[GGA-PBEsol] PbCdF₄ (P4/mmm, #123): formation energy = -2.25 eV per atom
[PET-OMat-S (machine-learned potential)] TaPd₆Zn (P4/mmm, #123): volume = 15.3 Å³ per atom